DFT results

Task: estimate the DFT (LDA) result for lanthanum-doped wurtzite GaN (16.7% of cation sites) ((0001) film at 0% biaxial strain, one quasi-random Ga40La8N48 cell, uniform polarization reversal through the layered hexagonal structure) (remark: the same calculation in r2SCAN+rVV10 missed its lab check; real films switch at far lower fields).
Answer: intrinsic coercive field from the maximum slope of the switching path, forward 39.7 MV/cm and intrinsic coercive field for backward switching, from the steepest slope of the energy path 39.6 MV/cm

Task: estimate the r²SCAN+rVV10 result for polar orthorhombic (Pca21) HfO2 ((111) film at +3% biaxial strain, uniform polarization reversal through the tetragonal structure) (remark: this method missed its lab check; the tetragonal structure is no minimum here, so the path may pass by others; real films switch at far lower fields).
Answer: intrinsic coercive field from the maximum slope of the switching path, forward 9.9 MV/cm and intrinsic coercive field for backward switching, from the steepest slope of the energy path 9.9 MV/cm

Task: estimate the DFT-r2SCAN result for Gd-doped polar orthorhombic HfO$_2$ (Pca2₁) with Gd on 12.5% of cation sites and charge-compensating vacancies on 3.12% of O sites (stress-free, one quasi-random Hf28Gd4O62 cell, uniform polarization reversal with oxygen crossing the cation planes, through Pbcm) (remark: the same calculation in r2SCAN+rVV10 missed its lab check; real films switch at far lower fields).
Answer: intrinsic coercive field from the maximum slope of the switching path, forward 22.7 MV/cm and intrinsic coercive field for backward switching, from the steepest slope of the energy path 31.0 MV/cm

Q: What does r²SCAN+rVV10 give for La-doped polar orthorhombic Hf$_{0.5}$Zr$_{0.5}$O$_2$ (Pca2₁) with La on 6.25% of cation sites and charge-compensating vacancies on 1.56% of O sites ((001) film at -1% biaxial strain, one quasi-random Hf15Zr15La2O63 cell, uniform polarization reversal with oxygen crossing the cation planes, through Pbcm) (remark: this method missed its lab check; real films switch at far lower fields)?
A: The intrinsic coercive field from the maximum slope of the switching path, forward is 16.9 MV/cm and the intrinsic coercive field for backward switching, from the steepest slope of the energy path is 15.9 MV/cm.

Q: What does DFT-PBEsol give for aluminum-doped wurtzite Ga$_{0.75}$Sc$_{0.25}$N (50% of cation sites) (stress-free, one quasi-random Al24Sc12Ga12N48 cell, uniform polarization reversal through the layered hexagonal structure) (remark: the same calculation in r2SCAN+rVV10 missed its lab check; real films switch at far lower fields)?
A: The intrinsic coercive field from the maximum slope of the switching path, forward is 17.8 MV/cm and the intrinsic coercive field for backward switching, from the steepest slope of the energy path is 17.4 MV/cm.

Q: What does DFT (LDA) give for zinc- and zirconium-codoped wurtzite GaN, with 4.17% and 4.17% of cation sites occupied, respectively (stress-free, one quasi-random Ga44Zn2Zr2N48 cell, uniform polarization reversal through the layered hexagonal structure) (remark: the same calculation in r2SCAN+rVV10 missed its lab check; real films switch at far lower fields)?
A: The intrinsic coercive field from the maximum slope of the switching path, forward is 35.9 MV/cm and the intrinsic coercive field for backward switching, from the steepest slope of the energy path is 35.2 MV/cm.

Task: estimate the DFT-r2SCAN result for polar orthorhombic (Pca21) Hf0.5Zr0.5O2 with Y on 6.25% of the cation sites, Ti on 3.12% of the cation sites and compensating vacancies on 1.56% of the O sites (stress-free, one quasi-random Zr15Hf14Y2TiO63 cell, uniform polarization reversal through the tetragonal structure) (remark: the same calculation in r2SCAN+rVV10 missed its lab check; real films switch at far lower fields).
Answer: intrinsic coercive field from the maximum slope of the switching path, forward 9.8 MV/cm and intrinsic coercive field for backward switching, from the steepest slope of the energy path 9.8 MV/cm

Q: What does DFT-PBEsol give for polar orthorhombic (Pca21) HfO2 with Lu on 3.12% of the cation sites and Nb on 3.12% of the cation sites (stress-free, one quasi-random Hf30LuNbO64 cell, uniform polarization reversal through the tetragonal structure) (remark: the same calculation in r2SCAN+rVV10 missed its lab check; real films switch at far lower fields)?
A: The intrinsic coercive field from the maximum slope of the switching path, forward is 17.3 MV/cm and the intrinsic coercive field for backward switching, from the steepest slope of the energy path is 17.0 MV/cm.

Task: estimate the r²SCAN+rVV10 result for wurtzite GaN with Ge on 18.8% of the cation sites and compensating vacancies on 6.25% of the cation sites (stress-free, one quasi-random Ga36Ge9N48 cell, uniform polarization reversal through the layered hexagonal structure) (remark: this method missed its lab check; real films switch at far lower fields).
Answer: intrinsic coercive field from the maximum slope of the switching path, forward 38.2 MV/cm and intrinsic coercive field for backward switching, from the steepest slope of the energy path 38.2 MV/cm

Task: estimate the DFT-r2SCAN result for yttrium-doped wurtzite Al$_{0.67}$Sc$_{0.33}$N (12.5% of cation sites) (stress-free, one quasi-random Al26Sc16Y6N48 cell, uniform polarization reversal through the layered hexagonal structure) (remark: the same calculation in r2SCAN+rVV10 missed its lab check; real films switch at far lower fields).
Answer: intrinsic coercive field from the maximum slope of the switching path, forward 13.2 MV/cm and intrinsic coercive field for backward switching, from the steepest slope of the energy path 12.9 MV/cm

Q: What does r²SCAN+rVV10 give for polar orthorhombic (Pca21) HfO2 with Mg on 3.12% of the cation sites and compensating vacancies on 1.56% of the O sites ((001) film at +1% biaxial strain, one quasi-random Hf31MgO63 cell, uniform polarization reversal through the tetragonal structure) (remark: this method missed its lab check; the tetragonal structure is distorted; real films switch at far lower fields)?
A: The intrinsic coercive field from the maximum slope of the switching path, forward is 16.5 MV/cm and the intrinsic coercive field for backward switching, from the steepest slope of the energy path is 13.8 MV/cm.

Task: estimate the DFT-PBEsol result for In/Nb co-substituted Pca2₁ ZrO$_2$ (In on 12.5% of cation sites, Nb on 12.5% of cation sites) (stress-free, one quasi-random Zr24In4Nb4O64 cell, uniform polarization reversal with the polar and spacer layers swapping roles) (remark: the same calculation in r2SCAN+rVV10 missed its lab check; real films switch at far lower fields).
Answer: intrinsic coercive field from the maximum slope of the switching path, forward 8.4 MV/cm and intrinsic coercive field for backward switching, from the steepest slope of the energy path 8.8 MV/cm

Q: What does r²SCAN+rVV10 give for Mg-doped polar orthorhombic ZrO$_2$ (Pca2₁) with Mg on 9.38% of cation sites and charge-compensating vacancies on 4.69% of O sites (stress-free, one quasi-random Zr29Mg3O61 cell, uniform polarization reversal with oxygen crossing the cation planes, through Pbcm) (remark: this method missed its lab check; a more distorted form of the stress-free polar phase is lower; real films switch at far lower fields)?
A: The intrinsic coercive field from the maximum slope of the switching path, forward is 16.2 MV/cm and the intrinsic coercive field for backward switching, from the steepest slope of the energy path is 11.7 MV/cm.

Task: estimate the r²SCAN+rVV10 result for Gd,Ge-codoped polar orthorhombic (Pca2_1) ZrO$_2$ with Gd on 6.25% and Ge on 3.12% of the cation sites and compensating vacancies on 1.56% of the O sites (stress-free, one quasi-random Zr29Gd2GeO63 cell, uniform polarization reversal with oxygen crossing the cation planes, through Pbcm) (remark: this method missed its lab check; real films switch at far lower fields).
Answer: intrinsic coercive field from the maximum slope of the switching path, forward 17.7 MV/cm and intrinsic coercive field for backward switching, from the steepest slope of the energy path 15.4 MV/cm

Q: What does DFT (LDA) give for V-substituted orthorhombic Pca2_1 Hf$_{0.5}$Zr$_{0.5}$O$_2$ (V on 12.5% of cation sites) compensated by vacancies on 3.12% of cation sites (stress-free, one quasi-random Zr14Hf13V4O64 cell, uniform polarization reversal with oxygen crossing the cation planes, through Pbcm) (remark: the same calculation in r2SCAN+rVV10 missed its lab check; real films switch at far lower fields)?
A: The intrinsic coercive field from the maximum slope of the switching path, forward is 13.3 MV/cm and the intrinsic coercive field for backward switching, from the steepest slope of the energy path is 28.3 MV/cm.

Q: What does r²SCAN+rVV10 give for Gd-doped polar orthorhombic Hf$_{0.5}$Zr$_{0.5}$O$_2$ (Pca2₁) with Gd on 6.25% of cation sites and charge-compensating vacancies on 1.56% of O sites ((111) film at 0% biaxial strain, one quasi-random Hf15Zr15Gd2O63 cell, uniform polarization reversal with oxygen crossing the cation planes, through Pbcm) (remark: this method missed its lab check; real films switch at far lower fields)?
A: The intrinsic coercive field from the maximum slope of the switching path, forward is 17.4 MV/cm and the intrinsic coercive field for backward switching, from the steepest slope of the energy path is 16.3 MV/cm.